Sr4Bi3 (space group I-43d), r2SCAN structure; LAK (remark: without dispersion, so weakly bound layers or chains may lie too far apart); ballistic conductance per area (across the (001) plane) 0.186 ×10¹⁵ S/m²; ballistic conductance per area (across the (110) plane) 0.180 ×10¹⁵ S/m²; ballistic conductance per area (across the (111) plane) 0.179 ×10¹⁵ S/m²
rock-salt NbC (space group Fm-3m); HSE06 (remark: not checked against measurements); ballistic conductance per area (across the (001) plane) 0.915 ×10¹⁵ S/m²; ballistic conductance per area (across the (110) plane) 1.05 ×10¹⁵ S/m²; ballistic conductance per area (across the (111) plane) 1.10 ×10¹⁵ S/m²; ballistic conductance per area (mean over all planes) 1.04 ×10¹⁵ S/m²
orthorhombic IrGe (space group Pnma), r2SCAN-optimized geometry with lattice parameters b < a < c; r²SCAN with spin–orbit coupling; ballistic conductance per area (across the (111) plane) 0.704 ×10¹⁵ S/m²
tetragonal W5Si3, structure optimized with r2SCAN; r²SCAN with spin–orbit coupling; ballistic conductance per area (across the (001) plane) 0.397 ×10¹⁵ S/m²; ballistic conductance per area (across the (100) plane) 0.464 ×10¹⁵ S/m²; ballistic conductance per area (across the (110) plane) 0.446 ×10¹⁵ S/m²; ballistic conductance per area (across the (101) plane) 0.418 ×10¹⁵ S/m²; ballistic conductance per area (across the (111) plane) 0.429 ×10¹⁵ S/m²